We ran r2SCAN+U on K2Pu3O8(TeO3)2 (P-1) and found that its other spins edge below the valence band top is 0.31 eV and its other spins edge above the conduction band bottom is 0.40 eV.

We ran r2SCAN+U on Fe2OF3 (C2) and found that its other spins edge below the valence band top is 1.43 eV and its other spins edge above the conduction band bottom is 2.42 eV.

When LiFePuO6 (P42nm) is calculated with r2SCAN+U, the other spins edge below the valence band top is 0.16 eV and the other spins edge above the conduction band bottom is 0.76 eV.

We ran r2SCAN+rVV10 on C14H18Cl4MoN2 (C2/m) and found that its other spins edge below the valence band top is 1.32 eV and its other spins edge above the conduction band bottom is 0.82 eV.